Computed values

According to PET-OMAD-S (machine-learned potential), In3Ga2AsSb4 (R3m) (-2.25% uniaxial strain along [0001]) (remark: without LO-TO splitting) has a highest-frequency Γ mode without LO–TO splitting of 244 cm⁻¹. At the rVV10 level, FeS (P4/nmm, #129) shows an average DOS within approximately ±0.2 eV of the Fermi level of 0.550 states/eV per atom and a mean magnitude of the group velocity on the Fermi surface of 2.972 10⁵ m/s.